* hexagonal La(0001)/hexagonal Al5C3N(0001) interface: r²SCAN+rVV10 with HSE06 band edges (remark: this method failed a lab check: a barrier's change between two metals on one substrate) electron barrier height 0.287 eV, hole barrier height 2.01 eV
* Pt(111) in contact with ZrO2(111) (baddeleyite type): r²SCAN+rVV10 with HSE06 band edges electron barrier height 2.12 eV
* tetragonal WSi2(110)/orthorhombic Bi2GeO5(100) interface: r²SCAN+rVV10 with HSE06 band edges (remark: this method failed a lab check: a barrier's change between two metals on one substrate) electron barrier height 0.413 eV, hole barrier height 3.12 eV
* cubic Ca(100)/anti-K2NiF4-type Ca4P2O(001) interface: r²SCAN+rVV10 with HSE06 band edges (remark: this method failed a lab check: a barrier's change between two metals on one substrate) electron barrier height 0.00693 eV, hole barrier height 2.03 eV
* Fe(110) in contact with La-terminated X1 oxyorthosilicate-structured La2SiO5(010): r²SCAN+rVV10 with HSE06 band edges electron barrier height 2.21 eV
* Rh(001) in contact with wurtzite-structured BeO(10−10): r²SCAN+rVV10 with HSE06 band edges electron barrier height 5.58 eV
* GeSe monolayer on a Hf(0001) electrode: r²SCAN+rVV10 with HSE06 band edges (remark: the sheet didn't stay whole; this method failed a lab check: a barrier's change between two contacts, against spectra) electron barrier height 1.24 eV, hole barrier height 0.626 eV
* trigonal IrGe4(10-11)/tetragonal AlInAs2(100) [zincblende (110)] interface: r²SCAN+rVV10 with HSE06 band edges (remark: this method failed a lab check: a barrier's change between two metals on one substrate) electron barrier height 0.607 eV, hole barrier height 0.791 eV
* face-centered cubic Pt(110)/cubic Cu3TaS4(110) interface, lattice match 2: r²SCAN+rVV10 with HSE06 band edges (remark: this method failed a lab check: a barrier's change between two metals on one substrate) electron barrier height 1.56 eV, hole barrier height 1.29 eV
* Cmcm TaB(001) on R-3m RbHoSe2(10-14): r²SCAN+rVV10 with HSE06 band edges (remark: this method failed a lab check: a barrier's change between two metals on one substrate; 4f levels left out) electron barrier height 0.436 eV, hole barrier height 2.13 eV
* Fm-3m NbN(100) on Pm-3m KTaO3(110): r²SCAN+rVV10 with HSE06 band edges (remark: this method failed a lab check: a barrier's change between two metals on one substrate) electron barrier height -0.279 eV, hole barrier height 3.71 eV
* face-centered cubic Al(110)/orthorhombic LaScO3(100) interface: r²SCAN+rVV10 with HSE06 band edges (remark: this method failed a lab check: a barrier's change between two metals on one substrate) electron barrier height 1.98 eV, hole barrier height 3.86 eV